DFT results

crystal & space group & system & functional & result \\
\hline
KSi6W3(001) & C2/m & - & r2SCAN+rVV10 & work function 2.48 eV \\
Fe3NiZr2(10-12) & P63/mmc & - & DFT (r2SCAN) & work function 3.62 eV \\
GaGe3LiP4 & P21/m & - & r2SCAN, with faces that a learned potential relaxed and DFT didn't & formation energy of a 5 nm particle, from slabs that a learned potential relaxed and DFT didn't -0.129 eV per atom \\
CPt2W2 & R-3m & - & DFT (r2SCAN) & volume 13.5 Å³/atom \\
HfNi2Pt & Cmcm & neutral vacancy on the nickel sublattice (V_Ni) & DFT (r2SCAN) & change of the net moment by a vacancy 0.00 μB \\
Ti4Ru3Pt & Pmmm & - & DFT (r2SCAN) & shear modulus 80 GPa; Young's modulus 215 GPa \\
As7Ho2Rh12(3-2-11) & P-3 & - & DFT (r2SCAN) & surface energy 1.34 J/m2 \\
ordered BiCd0.5Zn0.5O2Cl & Pm & - & r2SCAN+D4 & density 6.71 g/cm³ \\
Pb7PtCr8O32 & P1 & - & DFT (r2SCAN) & density 6.00 g/cm³; energy above competing phases 38 meV/atom; cohesive energy 4.69 eV/atom \\
O6Si2Ti & C2 & - & DFT (r2SCAN) & calculated least direct gap 4.85 eV \\
AsGa2Ge2Te & R3m & - & r2SCAN+rVV10 & density 5.38 g/cm³; energy above competing phases 14 meV/atom; cohesive energy 3.56 eV/atom \\
Nb3O10Ru2(100) & P42/mnm & - & DFT (r2SCAN) & work function 5.76 eV \\
Al6GeOs4Zn & P2 & - & DFT (r2SCAN) & shear modulus 119 GPa; Young's modulus 299 GPa \\
Li4O4Ti(110) & Cmcm & - & r2SCAN+rVV10 & ionization energy 5.39 eV \\
Bi2Hf3Lu2O12 & P-1 & - & DFT (r2SCAN) & calculated least direct gap 3.66 eV \\
S4SeZr3 & R-3m & - & DFT (r2SCAN) & density 4.51 g/cm³; energy above competing phases 5 meV/atom; cohesive energy 5.72 eV/atom; states at Fermi level 0.34 per eV per atom \\